Computed values

non-crystalline InGaZnO4 formed by cooling at 3 kelvin per picosecond, O atom (bonded to 3 In and 1 Ga; 3.81 Å from the defect) at an O vacancy (charge +2; the missing O was bonded to 2 In, 1 Ga and 1 Zn; nearest metals Zn at 2.0 Å, In at 2.4 Å, Ga at 2.6 Å, In at 2.8 Å and Zn at 3.2 Å) by DFT (r2SCAN) (remark: not checked against measurements; a learned potential made the glass; without the cell's charged background, about 0.2 eV higher per unit of positive charge; with the core hole its sign may differ) => initial-state oxygen 1s core-electron binding energy minus its mean value in the film without defects 0.87 eV, ΔEB(O 1s, initial state) with respect to the same site in the defect-free cell 0.17 eV
amorphous In-Zn oxide (In:Zn = 1:2), O atom (bonded to 1 In and 3 Zn; 3.14 Å from the defect) at an O vacancy (charge 0; the missing O was bonded to 1 In and 3 Zn; nearest metals In at 1.9 Å, Zn at 2.0 Å, Zn at 2.5 Å, Zn at 2.6 Å and Zn at 3.3 Å) by DFT (r2SCAN) (remark: not checked against measurements; a learned potential made the glass; the structure isn't a minimum in HSE06; includes a lasting rearrangement of the glass; with the core hole its sign may differ) => initial-state oxygen 1s core-electron binding energy minus its mean value in the film without defects 0.54 eV, ΔEB(O 1s, initial state) with respect to the same site in the defect-free cell -0.01 eV
amorphous oxide of In and Ga in the atomic ratio 2:1, O atom (bonded to 3 In and 1 Ga; 3.74 Å from the defect) at an O vacancy (charge 0; the missing O was bonded to 1 In and 2 Ga; nearest metals Ga at 2.0 Å, In at 2.1 Å, Ga at 2.3 Å, In at 2.4 Å and In at 3.2 Å) by DFT (r2SCAN) (remark: not checked against measurements; a learned potential made the glass; with the core hole its sign may differ) => initial-state oxygen 1s core-electron binding energy minus its mean value in the film without defects 0.46 eV, ΔEB(O 1s, initial state) with respect to the same site in the defect-free cell -0.03 eV
amorphous oxide with a metal composition of In:Ga:Zn = 4:2:3, O atom (bonded to 2 Ga and 2 Zn; 2.77 Å from the defect) at an O vacancy holding one H (charge +1; as H on metal; the missing O was bonded to 2 In and 2 Zn; nearest metals In at 2.0 Å, Zn at 2.2 Å, In at 2.3 Å, Zn at 2.6 Å and In at 3.4 Å) by DFT (r2SCAN) (remark: not checked against measurements; a learned potential made the glass; without the cell's charged background, about 0.2 eV higher per unit of positive charge; with the core hole its sign may differ) => initial-state oxygen 1s core-electron binding energy minus its mean value in the film without defects 0.46 eV, ΔEB(O 1s, initial state) with respect to the same site in the defect-free cell 0.27 eV
amorphous oxide with a metal composition of In:Ga:Zn = 2:1:1, O atom (bonded to 1 In, 1 Ga and 2 Zn; 2.81 Å from the defect) at an O vacancy holding one H (charge +1; as H on metal; the missing O was bonded to 2 In and 2 Zn; nearest metals Zn at 2.0 Å, In at 2.2 Å, In at 2.2 Å, Zn at 2.5 Å and Zn at 3.5 Å) by DFT (r2SCAN) (remark: not checked against measurements; a learned potential made the glass; without the cell's charged background, about 0.2 eV higher per unit of positive charge; with the core hole its sign may differ) => initial-state oxygen 1s core-electron binding energy minus its mean value in the film without defects 0.68 eV, ΔEB(O 1s, initial state) with respect to the same site in the defect-free cell 0.25 eV
amorphous oxide with a metal composition of In:Ga:Zn = 3:1:2, O atom (bonded to 2 In and 2 Zn; to 1 In and 2 Zn without the defect; 2.50 Å from the defect) at interstitial H (charge -1; as H on metal; nearest metals Zn at 1.7 Å, In at 2.0 Å, Ga at 2.9 Å, Zn at 2.9 Å and Zn at 3.2 Å) by DFT (r2SCAN) (remark: not checked against measurements; a learned potential made the glass; usually not the lowest form at this charge; without the cell's charged background, about 0.2 eV higher per unit of positive charge; with the core hole its sign may differ) => initial-state oxygen 1s core-electron binding energy minus its mean value in the film without defects -0.29 eV, ΔEB(O 1s, initial state) with respect to the same site in the defect-free cell -0.12 eV
amorphous oxide with a metal composition of In:Ga:Zn = 1:1:2, O atom (neighbours Zn at 1.92 Å (which has 4 O), Zn at 1.96 Å (3 O), In at 2.17 Å (5 O), In at 2.29 Å (6 O); 3.41 Å from the defect) at an O vacancy holding one H (charge -1; as H on metal; the missing O was bonded to 1 In, 1 Ga and 2 Zn; nearest metals Zn at 1.9 Å, Zn at 1.9 Å, In at 2.5 Å, Ga at 2.9 Å and In at 3.4 Å) by DFT (r2SCAN) (remark: not checked against measurements; a learned potential made the glass; it may ionize in a larger cell; metals trap two of the electrons, and in HSE06 such forms are almost never as stable as charge +1; includes a lasting rearrangement of the glass; without the cell's charged background, about 0.2 eV higher per unit of positive charge; with the core hole its sign may differ) => initial-state oxygen 1s core-electron binding energy minus its mean value in the film without defects -0.04 eV, ΔEB(O 1s, initial state) with respect to the same site in the defect-free cell -0.42 eV
amorphous oxide with a metal composition of In:Ga:Zn = 2:1:3, O atom (bonded to 1 Ga and 3 Zn; to 2 Ga and 2 Zn without the defect; 1.98 Å from the defect) at interstitial H (charge +1; as a hydroxyl; nearest metals Zn at 2.3 Å, Zn at 2.4 Å, Ga at 2.5 Å, In at 2.9 Å and In at 2.9 Å) by DFT (r2SCAN) (remark: not checked against measurements; a learned potential made the glass; without the cell's charged background, about 0.2 eV higher per unit of positive charge; with the core hole its sign may differ) => initial-state oxygen 1s core-electron binding energy minus its mean value in the film without defects -0.30 eV, ΔEB(O 1s, initial state) with respect to the same site in the defect-free cell -0.74 eV
amorphous oxide of In and Zn in the atomic ratio 5:1, O atom (bonded to 4 In; 3.04 Å from the defect) at an O vacancy holding two H (charge +2; as one H on metal and a hydroxyl; the missing O was bonded to 3 In; nearest metals In at 2.1 Å, In at 2.1 Å, In at 2.3 Å, In at 3.4 Å and In at 3.6 Å) by DFT (r2SCAN) (remark: not checked against measurements; a learned potential made the glass; includes a lasting rearrangement of the glass; without the cell's charged background, about 0.2 eV higher per unit of positive charge; with the core hole its sign may differ) => initial-state oxygen 1s core-electron binding energy minus its mean value in the film without defects 0.67 eV, ΔEB(O 1s, initial state) with respect to the same site in the defect-free cell 0.05 eV